formula & space group & theory & result \\
\hline
In4N3As & Pmm2 & DFT-PBEsol & lowest optical phonon at the zone centre (negative if imaginary) 59.25 cm⁻¹ \\
ordered Al0.6In0.4As & Imm2 & PET-MAD-S 1.6 (machine-learned potential) & volume 24.9 Å³/atom \\